{"formula": "Ti3Al2C4", "sg": "R-3m", "xc": "r2SCAN", "net magnetic moment [μB/atom]": 0.00}
{"formula": "beta-magnesium chloride", "xc": "r²SCAN+rVV10", "density [g/cm³]": 2.39, "energy above competing phases [meV/atom]": -1445, "cohesive energy [eV/atom]": 3.71, "expt.": "MgCl2 (R-3m): cohesive energy = 247.4 kcal/mol (298 K); MgCl2 (chloromagnesite, R-3m): density = 2.325 g/cm³"}